Formula  Symmetry  System  Method  Theoretical widest gap near the Fermi level [eV]  Theoretical gap between filled and empty levels [eV]
Zn₃CdMg₃O₇  Cm, No. 8  neutral O vacancy (site 4 of 7), calculated in a cell of 28 atoms  GW (G0W0 from PBEsol)  2.717  2.717